{"formula": "In6AlAs2Sb5", "sg": "Cm", "xc": "vdW-DF2", "calculated electronic gap between occupied and empty levels [eV]": 0.000}
{"formula": "CaTlTeI", "sg": "R3m", "case": "neutral point defect V_Te, 28-atom cell", "xc": "DD-RSH-CAM", "calculated electronic gap between occupied and empty levels [eV]": 1.722}
{"formula": "In2PSb", "sg": "P3m1", "case": "neutral point defect V_Sb (site 1 of 3), 36-atom cell", "xc": "HSE", "calculated electronic gap between occupied and empty levels [eV]": 0.000}
{"formula": "zinc-blende GaN", "sg": "F-43m", "case": "neutral N interstitial, 32-atom cell", "xc": "r2SCAN+D4", "calculated electronic gap between occupied and empty levels [eV]": 0.111}